r²SCAN+D4 run on ZrTe5 [Cmcm] finished: net magnetization = 0.0 μB per atom
the study of doping limits (r²SCAN, against HSE06's band edges) run on BeSnP2 [I-42d] finished: n-type doping limit below the conduction band minimum = -0.02 eV, p-type pinning energy relative to the VBM = -0.07 eV
a fit to the RPA's screening (on r²SCAN's bands) run on Ag2HgSiSe3S [Cm] finished: screening parameter μ = 1.21 Å⁻¹
the study of adsorption in HSE06 (starting from r²SCAN's structures) run on (110) Ta4Nb3Pt surface [P4/mmm] finished: E_ads of CO (HSE06) = -3.196 eV
r²SCAN run on Si2BAs [R3m] finished: net magnetization = 0.0 μB per atom
r²SCAN run on Pt3B2 [R-3c] finished: cell volume per atom = 12 Å³/atom
r²SCAN run on HoCu2Ge2 [I4/mmm] finished: cell volume per atom = 16 Å³/atom
r²SCAN+U run on Sn3WO6 [C2/c] finished: calculated bandgap energy = 2.3 eV